Computed values

Au₂AgSn (Fm3̄m, #225) by r²SCAN => ε2 at 0.5 eV excluding the intraband (Drude) term 6.4, ε2 at 0.75 eV excluding the intraband (Drude) term 19, ε2 at 1 eV excluding the intraband (Drude) term 43, ε2 at 1.25 eV excluding the intraband (Drude) term 61, ε2 at 1.5 eV excluding the intraband (Drude) term 50, ε2 at 2 eV excluding the intraband (Drude) term 37
Cu₂MgMnS₄ (I4̄2m, #121) by r²SCAN => asymmetry parameter η of the Mn EFG tensor 0.00, magnitude of e²qQ/h at the Mn site 11.1 MHz, highest Mn NQR frequency 3.34 MHz, Vzz(S) -4.07 ×10²¹ V/m², asymmetry parameter η of the S EFG tensor 0.10, magnitude of e²qQ/h at the S site 6.83 MHz
Sc₄GeN₂S (P6̄m2, #187) by r²SCAN => partial DOS of Sc 3d states at EF per eV and Sc atom 0.50, partial DOS of Ge 4s states at EF per eV and Ge atom 0.009, partial DOS of Ge 4p states at EF per eV and Ge atom 0.15, partial DOS of N 2p states at EF per eV and N atom 0.023, partial DOS of S 3p states at EF per eV and S atom 0.032
C₆H₅BrN₂O₂ (Pna2₁, #33) by r2SCAN+rVV10 => electron effective mass along a 8.0 m_e, electron effective mass along c 24 m_e, me* along b 25 m_e
SrNiOS (P4/nmm, #129) by r²SCAN => separation of the two highest valence bands in the VBM spin channel 0.37 eV
Ra₄LuMn₃O₁₂ (R3̄m, #166) by r2SCAN+U => Lu local moment -0.03 Bohr magnetons
Hf₃MoB₄ (Pm, #6) by r²SCAN => V/N 12.1 Å^3/atom
MgAgAu4Al2 (R-3m) by r²SCAN => C11 173 GPa, C12 109 GPa, C13 94.5 GPa, C33 182 GPa, C44 19.4 GPa, C14 -21.3 GPa